DFT results

1. Zr3Ni4Si4 [Immm, no. 71]: r²SCAN E_form -0.86 eV/atom
2. ScPtCu2 [I4/mmm, no. 139]: r²SCAN E_form -0.62 eV/atom
3. NbV2C [Cmcm]: r²SCAN E_form -0.42 eV/atom
4. Mg2Cd2TeS3 [C2, no. 5]: HSEsol E_form -1.04 eV/atom
5. TbV2Fe10 [Immm, no. 71]: r²SCAN E_form -0.02 eV/atom
6. Sr5Cr5O14 [R-3m, no. 166]: r²SCAN E_form -2.73 eV/atom
7. Sc2PtGe [P21/m, no. 11]: r²SCAN E_form -1.14 eV/atom
8. LaSbS3 [Pnma, no. 62]: r²SCAN+rVV10 E_form -1.38 eV/atom